Q: What does PBEsol give for Pb3ZrTi2O9 [P4mm]?
A: The heat of formation is -2.46 eV/atom.

Task: estimate the MACE-MPA-0+D3(BJ) (machine-learned potential) result for YLuO3 [P2_1/m].
Answer: heat of formation -3.81 eV/atom

Q: What does PBEsol give for PbVN2 [R-3m] (at 4 GPa)?
A: The mean Fermi velocity ⟨vF⟩ is 4.307 10⁵ m/s.

Q: What does PBE give for ZnWO4 [P2/c] (+1% uniaxial strain along [010]) (remark: doubtful: the differences between the cells may be largely numerical noise or rounding)?
A: The me* is 1.24 mₑ.

Task: estimate the PBE+SOC result for orthorhombic PtSi [Pnma].
Answer: density of states N(E) averaged over approximately EF ± 0.4 eV 0.254 states/eV per atom

Q: What does MACE-MPA-0 (machine-learned potential) give for Ti7NiSi8 [Cm]?
A: The min. optical phonon freq. at Γ (imag. as negative) is 62.96 1/cm.

Task: estimate the optB88-vdW result for ZrN [P63/mmc] (+1.6% biaxial strain in the (0001) plane) (remark: doubtful).
Answer: mean Fermi velocity ⟨vF⟩ 4.486 10⁵ m/s

Q: What does PBEsol give for Na3V6N11 [P4bm] (+3.6% biaxial strain in the (100) plane)?
A: The directional harmonic mean hole mass ⟨1/mh*⟩⁻¹ is 1.862 mₑ, the E(ε) − E(0) is 10.33 meV/atom and the average in-plane stress (σxx + σyy)/2 (tensile > 0) is 3.411 GPa.

Task: estimate the r²SCAN result for CuCo2BiO4 [C2/m] (at 15 GPa).
Answer: calculated Eg 0.00 eV

Q: What does rVV10 give for ordered In0.5Ga0.5Se [R3m] (at 6 GPa)?
A: The calculated Eg is 0.27 eV.

Task: estimate the PBE result for PtLiAu2 [P2/m].
Answer: density of states N(E) averaged over approximately EF ± 0.4 eV 0.373 states/eV per atom

Task: estimate the PBEsol result for ordered LiBeAs0.5Sb0.5 [P-6m2].
Answer: elastic tensor component C13 12.23 GPa, elastic tensor component C33 37.74 GPa, elastic tensor component C44 17.18 GPa, Poisson's ratio νH in the Hill approximation 0.215, longitudinal wave velocity of the polycrystalline aggregate 4.833 km s⁻¹ and shear sound speed (polycrystalline) 2.913 km s⁻¹

Task: estimate the PET-OMat-S (machine-learned potential) result for β-Ca3Al2N4 (+1% uniaxial strain along [001]).
Answer: E(ε) − E(0) 0.590 meV/atom and uniaxial stress (tension positive) 1.393 GPa

Task: estimate the r²SCAN result for ordered Hf0.6Ti0.4O2 [I4/mmm] (on the lattice of Hf3Zr2O10).
Answer: me* 2.34 mₑ

Q: What does LDA give for HgMnSeTe [R-3m]?
A: The ρ_calc is 8.844 g/cm^3, the average nearest-neighbor distance is 2.680 Å, the a-axis length is 3.484 Å, the lattice constant c is 49.53 Å and the average Hg-site bond length (6 nearest neighbors) is 3.327 Å.

Task: estimate the PBEsol result for Mg2CrWO8 [Amm2].
Answer: directional harmonic mean hole mass ⟨1/mh*⟩⁻¹ 2.458 mₑ

Task: estimate the PBEsol result for ordered Mg0.5Zn0.5SnO3 [R3] (+1.5% biaxial strain in the (0001) plane, other dimensions held).
Answer: average nearest-neighbor distance 2.055 Å, minimum distance from Sn to its nearest neighbors 2.049 Å and first-shell Sn bond distance (max.) 2.159 Å

Task: estimate the PBE result for LuTaO4 [P2/c] (+1.5% uniaxial strain along [100]).
Answer: average transverse strain -0.716 %

Q: What does PBE0 give for cubic perovskite KNbO3 (-2.4% uniaxial strain along [111])?
A: The calculated Eg is 3.43 eV.

Task: estimate the PBEsol result for ordered Hf0.5Ti0.5S2 [P-4m2] (remark: doubtful: the gap is so narrow that the bands may be inverted).
Answer: directional harmonic mean hole mass ⟨1/mh*⟩⁻¹ 0.236 mₑ

Task: estimate the revTPSS result for Nb2Si3C5 [R3m] (+2% uniaxial strain along [0001], other dimensions held).
Answer: density of states N(E) averaged over approximately EF ± 0.2 eV 0.386 states/eV per atom

Task: estimate the PET-OMAD-S (machine-learned potential) result for ZrSiC2 [P3m1].
Answer: heat of formation -0.05 eV/atom

Q: What does PBEsol give for ordered BaHf0.5Zr0.5O3 [Fm-3m] (+1% biaxial strain in the (001) plane, other dimensions held)?
A: The E(ε) − E(0) is 3.371 meV/atom and the average in-plane stress (σxx + σyy)/2 (tensile > 0) is 3.940 GPa.

Q: What does PBEsol give for AgCu2Au [P3m1]?
A: The V/N is 14.4 Å³/atom.

Task: estimate the GW (G0W0 from PBE) result for CsPbCl3 [R3m] (+1% biaxial strain in the (0001) plane).
Answer: calculated Eg 3.16 eV

Q: What does PBEsol give for Ge2Sb2SeSTe3 [Cm]?
A: The V/N is 27.9 Å³/atom.

Task: estimate the REBO (force field) result for a 2D slab of MoS2 (+3.6% biaxial strain in its plane).
Answer: min. optical phonon freq. at Γ (imag. as negative) 278.5 1/cm

Task: estimate the PBE result for YGa3N4 [Pm] (on the lattice of InGa3N4).
Answer: min. optical phonon freq. at Γ (imag. as negative) 104.3 1/cm, average high-frequency dielectric constant 6.542 and polarization-averaged long-wavelength refractive index 2.558

Task: estimate the PBE result for Sc2ZrSiO7 [Cmc2_1].
Answer: ρ_calc 4.210 g/cm^3, average nearest-neighbor distance 1.894 Å, a-axis length 3.508 Å, b lattice parameter 27.59 Å, lattice constant c 5.235 Å and average Si-site bond length (5 nearest neighbors) 1.761 Å

Task: estimate the PBE result for FeCo2Cu [P4/mmm] (on the lattice of FeCo2Pd).
Answer: density of states N(E) averaged over approximately EF ± 0.2 eV 0.770 states/eV per atom, mean Fermi velocity ⟨vF⟩ 3.341 10⁵ m/s, near-EF spin polarization -55.73 % and highest spin magnetic moment among all atomic sites 2.783 μB

Task: estimate the PBE+U result for SrCrGe2O7 [Cmcm].
Answer: V/N 14.4 Å³/atom

Q: What does TPSS give for ordered GaP0.25As0.75 [P3m1] (remark: doubtful: it includes the strain energy of another functional's geometry)?
A: The heat of formation is -0.34 eV/atom.